According to GGA-PBEsol, cubic Fe4N (iron nitride) (space group Pm-3m) (remark: doubtful) has a maximum site-projected spin moment of 2.971 μB. Measurements on it find an ordered moment of 3 μB (for Fe, corner site, approximate).
According to GFN1-xTB (tight binding), rhombohedral PbSi4C5 (space group R3m) has a Debye characteristic temperature from elastic data of 673.3 K.
At the r²SCAN level, PdNi7Ge4Si4 (space group Pm) shows a volume per atom of 13 A^3/atom.
At the TPSS level, rhombohedral Zr3Si3N8 (space group R3) (+1.6% strain applied along the [0001] axis) shows a computed band gap of 2.5 eV.
At the GFN1-xTB (tight binding) level, orthorhombic AlB3N4 (space group Amm2) (external pressure of 1 GPa) (remark: doubtful: it relaxed to a cell whose proportions differ from the given one's by over 8%) shows a computed lowest direct band-gap energy E_dir of 1.353 eV.
According to PET-MAD-S 1.6 (machine-learned potential), anatase TiO2 (space group I41/amd) (+1.5% shear strain between [110] and [001]) has a strain energy Es of 0.271 meV/atom and a τ_shear of 0.548 GPa.
At the r²SCAN level, orthorhombic CsNiCrF6 (cesium nickel chromium fluoride) (space group Imma) shows a computed band gap on the k-point mesh, which may exceed the true gap (0 if below 0.1 eV) of 2.28 eV.
At the r²SCAN level, rhombohedral Zn5SeTe4 (space group R3m) shows a lattice parameter along the a axis of 4.264 Å, a c-axis lattice parameter of 52.14 Å, a D_calc of 5.560 g cm⁻³ and a mean distance to the closest neighbouring atom of 2.585 Å.
At the rigid-ion Morse (force field) level, orthorhombic MgZn2O3 (magnesium zinc oxide) (space group Imm2) shows a ΔE relative to Cm of -0.56 meV/atom.
At the PET-OMat-S (machine-learned potential) level, monoclinic Ag-Cu-Sn compound Ag5CuSn2 (space group Pm) (+1% strain applied along the [010] axis) shows a volume per atom of 19 A^3/atom.
At the MACE-MPA-0+D3(BJ) (machine-learned potential) level, tetragonal RbInZr2O6 (rubidium indium zirconium oxide) (space group I-42m) shows a formation energy per atom of -2.7 eV/atom.
According to DFT-LDA, orthorhombic AgH2AlCO5 (space group Imma) (constrained to the NaH2AlCO5 lattice) has a mean distance to the closest neighbouring atom of 1.338 Å and a ⟨d⟩ from the Ag site to its 6 NNs of 2.392 Å.
At the PBE+U level, tetragonal SrSm2MnO5 (strontium samarium manganese oxide) (space group P4/mbm) shows a lattice parameter along the a axis of 6.668 Å and a c-axis lattice parameter of 5.725 Å.
According to vdW-DF, monoclinic La3AlO6 (lanthanum aluminum oxide) (space group Pm) has a computed band gap of 3.1 eV.
According to HSE06@PBE, hexagonal In2GaAlO6 (indium gallium aluminum oxide) (space group P-6m2) (+2% (11-20) biaxial strain) has a computed band gap of 3.2 eV.
At the HSE06@PBE level, Sn2GeSiO8 (space group Cmm2) shows a computed lowest direct band-gap energy E_dir of 2.940 eV.